First-principles data

HSE06 predicts that Zr2SrO5 [#62] has a HSE06 minimum same-k energy spacing from the lowest conduction band to the next near the conduction band minimum (up to 5 eV) of 0.00 eV. RPBE predicts that a (111)-oriented Fe4ZrY surface [#216] (slab: large) has a C adsorption energy (RPBE) of 1.28 eV, an O adsorption energy (RPBE) of -2.34 eV and a ΔE_C* − ΔE_O* (RPBE) of 3.619 eV.